The initial uptake of tricarbonyl(trimethylenemethane)ruthenium after the inhibitor 3-hexyne (100 Pa; a full layer wherever it stays) on bare TiN(100) versus amorphous Si3N4 with 4.3 NH2 and 4.3 NH per nm² (precursor at 10 Pa) was studied in transition-state theory on optB88-vdW//r2SCAN+rVV10 (no better than guessing on published processes) (remark: r2SCAN+rVV10 missed its lab check on sticking probabilities; first steps on ideal surfaces, not a film's selectivity; one patch of a glass that a learned potential made; the limits are for a further step that takes 1 s or no time; the slab has a lower form; this approach missed its lab check on selectivity; uptake on TiN(100) is rough), where its lower limit of lg(r_TiN(100)/r_Si3N4) at 150 °C equals -15.3, its lower limit of lg(r_TiN(100)/r_Si3N4) at 250 °C equals -14.9, its lower limit of lg(r_TiN(100)/r_Si3N4) at 350 °C equals -14.6, its upper limit of log10 of the uptake rate on TiN(100) over that on Si3N4 at 150 °C equals -7.8, its upper limit of log10 of the uptake rate on TiN(100) over that on Si3N4 at 250 °C equals -5.3 and its upper limit of log10 of the uptake rate on TiN(100) over that on Si3N4 at 350 °C equals -4.8.